Calculated properties

KMgPO$_4$·H$_2$O(110) surface [Pmn2$_1$, No. 31], outermost layer H, subsurface O and O, from the bulk band edges by DFT-r2SCAN -> electron affinity 0.39 eV
Ba$_2$Si(101) surface [Pnma, No. 62], outermost layer Ba, subsurface BaSi, from the bulk band edges by DFT-HSE06 -> electron affinity 1.67 eV
HgCdS2 [Pmn21], (010) surface, ending in HgS over HgS, from the bulk band edges by r²SCAN+rVV10 -> electron affinity 5.37 eV
Bi$_2$B$_8$O$_{15}$(100) surface [P$\bar{1}$, No. 2], outermost layer BiB$_2$O$_7$, subsurface BO, from the bulk band edges by DFT-r2SCAN -> electron affinity 2.25 eV
ordered Ba$_{0.5}$Sr$_{0.5}$Se$_{0.5}$S$_{0.5}$(21$\bar{3}$4) surface [R3m, No. 160], outermost layer BaSrSeS, subsurface BaSrSeS, from the bulk band edges by DFT-HSE06 -> electron affinity 1.99 eV
ordered PbZr$_{0.75}$Ti$_{0.25}$O$_3$(010) surface [Cm, No. 8], outermost layer a half layer of Pb$_2$Zr$_2$O$_2$, subsurface O, from the bulk band edges by DFT-r2SCAN -> electron affinity 1.78 eV
LuCuO$_2$(01$\bar{1}$5) surface [R$\bar{3}$m, No. 166], outermost layer a half layer of LuO$_2$, subsurface Cu, from the bulk band edges by DFT-r2SCAN -> electron affinity 2.57 eV
Cu$_2$HgGeSeS$_3$(110) surface [Cm, No. 8], outermost layer a half layer of Hg, subsurface Se, from the bulk band edges by DFT-HSE06 -> electron affinity 4.33 eV
Ca$_4$NiO$_6$(01$\bar{1}$2) surface [R$\bar{3}$c, No. 167], outermost layer a half layer of Ca, subsurface O, from the bulk band edges by r²SCAN+U -> electron affinity 1.05 eV
Mg$_2$ScTaO$_6$(11$\bar{2}$0) surface [R3, No. 146], outermost layer O, subsurface 2 O, from the bulk band edges by DFT-r2SCAN -> electron affinity 2.38 eV
NaMo$_6$Cl$_{13}$(001) surface [P$\bar{1}$, No. 2], outermost layer Cl, subsurface Cl and Cl, from the bulk band edges by DFT-HSE06 -> electron affinity 3.04 eV
VRhAs [Pnma], (001) surface, ending in V over As, from the bulk band edges by DFT-HSE06 -> electron affinity 3.64 eV
double perovskite Sr$_2$MgMoO$_6$(100) surface [I4/m, No. 87], outermost layer O, subsurface O, from the bulk band edges by DFT-r2SCAN -> electron affinity 3.87 eV
Rb$_2$Pt(CN)$_4$(100) surface [Imma, No. 74], outermost layer a half layer of Rb, subsurface N, from the bulk band edges by DFT-r2SCAN -> electron affinity 2.33 eV
MgRu$_2$O$_6$(100) surface [P4$_2$/mnm, No. 136], outermost layer 2 O, subsurface O, from the bulk band edges by DFT-r2SCAN -> electron affinity 6.26 eV
Rb2AgVS4 [Fddd], (010) surface, ending in 2 S over Rb2AgV, from the bulk band edges by DFT-HSE06 -> electron affinity 3.34 eV